DFT results

With r²SCAN on r²SCAN+rVV10 geometries, we obtain for one CH4 molecule in H-containing amorphous SiBCN (8 at.% H, simulated as Si₂₈B₂₄N₅₄C₈H₁₀) (at one cell's bottleneck, in a ring of 4 Si, 3 B and 7 N atoms, centred 1.54 Å from the nearest atom of the undisturbed glass, closest contact H to B 1.56 Å) (remark: not checked against measurements; the glass is a bond-switching model; for the intact gas, which may also react with the glass; counted from a lower form of the glass) a barrier to diffusion (highest point of the easiest path through the glass, relative to the lowest site) of 4.98 eV.
Calculations on one Xe atom in hydrogenated amorphous silicon carbonitride (SiCN:H) with 21% H (modelled as Si46N32C26H28) (at one cell's bottleneck, centred 2.21 Å from the nearest atom of the undisturbed glass, closest contact Xe to H 2.54 Å) with PBE0-D3(BJ) on r²SCAN+rVV10 geometries (remark: not checked against measurements; the glass is a bond-switching model; bonds of the glass change; the gas only turns or shifts at the saddle; counted from a lower form of the glass) yield a barrier to diffusion (highest point of the easiest path through the glass, relative to the lowest site) of 4.54 eV.
With rev-vdW-DF2 on r²SCAN+rVV10 geometries, we obtain for one NO molecule in vitreous Si₄O₅N₂ (at one cell's bottleneck, in a ring of 8 Si, 3 N and 5 O atoms, centred 1.97 Å from the nearest atom of the undisturbed glass, closest contact O to O 2.41 Å) (remark: not checked against measurements; a learned potential made the glass; the search can miss sites where the gas takes an electron or reacts; a structure isn't fully relaxed) a barrier to diffusion (highest point of the easiest path through the glass, relative to the lowest site) of 0.96 eV.
Calculations on one NO molecule in a-SiN:H ([H] = 20 at.%, cell composition Si₄₄N₆₂H₂₆) (at one cell's bottleneck, in a ring of 9 Si and 9 N atoms, centred 1.69 Å from the nearest atom of the undisturbed glass, closest contact O to H 1.93 Å) with rev-vdW-DF2 on r²SCAN+rVV10 geometries (remark: not checked against measurements; the glass is a bond-switching model; the search can miss sites where the gas takes an electron or reacts; for the intact gas, which may also react with the glass; a lower site may be missing) yield a barrier to diffusion (highest point of the easiest path through the glass, relative to the lowest site) of 1.06 eV.
Calculations on one NH3 molecule in amorphous hydrogenated silicon with 10 at.% hydrogen content (simulated as H₁₂Si₁₀₈) with r²SCAN+rVV10 (remark: not checked against measurements; a learned potential made the glass; for the intact gas, which may also react with the glass; in some cells the gas only turns or shifts at the saddle, or the barrier is only a lower bound for its path, or a lower path may be missing, or the top is approximate, as no saddle converged, or what the saddle joins is unconfirmed, or another electronic state may be lower, or counted from a lower form of the glass) yield a barrier to diffusion (highest point of the easiest path through the glass, relative to the lowest site, median over 5 cells) of 3.86 eV and a barrier to diffusion with zero-point energy (highest point of the easiest path through the glass, relative to the lowest site, median over 5 cells) of 3.83 eV.
Calculations on one triplet O2 molecule in amorphous Al2SiO5 with r²SCAN+rVV10 (remark: not checked against measurements; a learned potential made the glass; the search can miss sites where the gas takes an electron or reacts; in some cells counted from a lower form of the glass) yield a barrier to diffusion (highest point of the easiest path through the glass, relative to the lowest site, median over 5 cells) of 2.09 eV and a barrier to diffusion with zero-point energy (highest point of the easiest path through the glass, relative to the lowest site, median over 5 cells) of 2.13 eV.
With PBE0-D3(BJ) on r²SCAN+rVV10 geometries, we obtain for one H2 molecule in amorphous TiSi2O6 (remark: not checked against measurements; a learned potential made the glass; in some cells counted from a lower form of the glass) a barrier to diffusion (highest point of the easiest path through the glass, relative to the lowest site, median over 5 cells) of 0.49 eV.
Calculations on one Ar atom in vitreous AlN (at one cell's bottleneck, in a ring of 6 Al and 6 N atoms, centred 1.91 Å from the nearest atom of the undisturbed glass, closest contact Ar to Al 2.25 Å) with r²SCAN+rVV10 (remark: not checked against measurements; a learned potential made the glass; bonds of the glass change; a lower path may be missing; counted from a lower form of the glass) yield a barrier to diffusion (highest point of the easiest path through the glass, relative to the lowest site) of 4.39 eV.